| Crystal | System | Theory | Remark | Result |
|---|---|---|---|---|
| AlEt3 adsorbed on β-Si3N4(0001) with 6.0 F and 6.0 NH per nm² | coverage 0.67 per nm², intact | RPBE-D3//r2SCAN+rVV10 | not checked against measurements; counts from the monomer, though the vapour can be largely dimers; at best metastable, as a reacted form is lower in r2SCAN+rVV10 | adsorption energy (negative if bound) -0.70 eV |
| PH3 adsorbed on Ni/Si-terminated NiSi(111) | - | RPBE//rev-vdW-DF2 | the same calculation in rev-vdW-DF2 missed its lab check | adsorption energy (negative if bound) -0.32 eV |
| ZnMe2 adsorbed on fluorinated monoclinic HfO2(-111), with 18.3 F per nm² | coverage 0.76 per nm², intact | r2SCAN+rVV10 | not checked against measurements; the surface is metastable, as it has a lower form | adsorption energy (negative if bound) -0.46 eV |
| H₂S on hydroxylated wurtzite ZnO(0001) (5.6 bridging OH/nm²) | coverage 0.92 per nm², intact | RPBE-D3//r2SCAN+rVV10 | not checked against measurements; the slab has an unscreened polarization field; at best metastable, as a reacted form is lower in r2SCAN+rVV10; a bond of the surface opens | adsorption energy (negative if bound) -0.60 eV |
| SiMe3Cl adsorbed on α-cristobalite SiO2(101) with 4.9 F per nm² | coverage 0.61 per nm², intact | ωB97M-V//r2SCAN+rVV10 | not checked against measurements | adsorption energy (negative if bound) -0.47 eV |
| 1,3-dimethylimidazol-2-ylidene adsorbed on Mo(110), with half a layer of O in threefold hollows (2×1) | coverage 0.89 per nm², intact | vdW-DF2 | not checked against measurements | adsorption energy (negative if bound) -1.42 eV |
| HfI4 adsorbed on bare α-Al2O3(0001) | coverage 0.73 per nm², intact | HSE06-D3//r2SCAN+rVV10 | not checked against measurements; at best metastable, as a reacted form is lower in r2SCAN+rVV10 | adsorption energy (negative if bound) -4.74 eV |
| Zn_ad on Ru(0001) | - | rev-vdW-DF2 | this method missed its lab check | adsorption energy (negative if bound) -1.64 eV; formation energy (against Zn(s)) -0.54 eV |